compound	system	method	remark	result
bare Al(111)	ordered monolayer of the carboxylic acid C8H8O2 (R-COOH → RCOO* + ½ H2, R = benzyl), 4.84 molecules per nm², 2 per cell	r2SCAN+rVV10 on rev-vdW-DF2 geometries	this kind of calculation missed its lab check; such changes were mostly too negative; a thicker slab binds a little more weakly	change in work function on coating -1.60 eV
bare (111)-oriented Ir	band of the wag of CH2 bonded to C and Ir (mixed with the rock of CH3 bonded to C; one mode per cell) at the reacting site before the step ZnEt* → Zn* + Et* (earlier: ZnEt2 dissociates at its bond to Et), 1.0 nm² cell	PBEsol	such values missed their lab check in r2SCAN+rVV10	harmonic wavenumber 1100 cm-1